| Crystal | Space group | System | Method | Remark | Direction-averaged residual resistivity per atomic percent in the dilute limit [μΩ cm per at.%] |
|---|---|---|---|---|---|
| Ru | P6$_3$/mmc | $\mathrm{Mo_{Ru}}$ defect | LAK + defect scattering theory | - | 1.35 |
| HfSi | Pnma | $\mathrm{Si_{Hf}}$ defect | RPBE + defect scattering theory | not checked against measurements; only the initial slope, as a whole at.% may add far less; spin-orbit coupling would change it | 48.3 |